First-principles data

## AlAs0.5625Sb0.4375/In0.5Ga0.5As on InP(001)
HSE06+SOC results
hole barrier from the first layer into the second: -0.069 eV

## monoclinic dibarium titanate, holes
r2SCAN+SOC results
highest power factor over relaxation time (300 K): 6.0 ×10¹⁰ W/(m K² s)
highest power factor over relaxation time (600 K): 8.6 ×10¹⁰ W/(m K² s)
highest power factor over relaxation time (900 K): 9.4 ×10¹⁰ W/(m K² s)

## amorphous TiO₂, Pd substitutional on Ti (PdTi), mean of the individual site values
HSE06 hybrid DFT results
remark: this method missed its lab check; a learned potential made the glass
vertical level above valence band (charge -1 to -2): 3.52 eV
vertical level below conduction band (charge -1 to -2): 0.72 eV
vertical level above valence band (charge -2 to -1): 0.97 eV
vertical level below conduction band (charge -2 to -1): 3.27 eV
vertical level above valence band (charge -3 to -2): 1.88 eV
vertical level below conduction band (charge -3 to -2): 2.37 eV

## Mg3Au2Ga (Immm)
r2SCAN meta-GGA results
field gradient Vzz (Au): -4.13 ×10²¹ V/m²
field gradient's asymmetry (Au): 0.54
quadrupole coupling size (Au): 54.7 MHz
highest NQR line (Au): 28.6 MHz